Calculated properties

Crystal & Symmetry & Case & Method & V/N [A^3/atom] \\
\hline
Ti₂Ge & P4/nmm & - & vdW-DF2 & 17.4 \\
TiSrBaSe₄ & P2₁/m & - & PET-OMat-S (machine-learned potential) & 31.3 \\
GaTi₂HfB & P4/mmm & - & r2SCAN & 16.3 \\
Ag4Zn2InGa & Cmmm & - & PBEsol & 16.6 \\
CuRuHf₂ & Fm-3m & - & r2SCAN+D3(BJ)+SOC & 16.6 \\
InZnTi₄O₂ & P-6m2 & - & PET-OMAD-S (machine-learned potential) & 13.3 \\
NaIrS2 & R-3m & - & r2SCAN+D3(BJ)-ATM & 17.5 \\
Al4N3P & P-43m & +2.25% biaxial strain in the (001) plane & vdW-DF-cx & 13.1 \\